Simulation summary

Task: estimate the PBEsol+DMFT result for Mg₂CuAs₂O₈ in P1̄, triclinic.
Answer: long-time d-shell moment in the paramagnet (maximum over sites) 0.860 μ_B and maximum short-time (τ = 0) d-shell moment 0.940 μ_B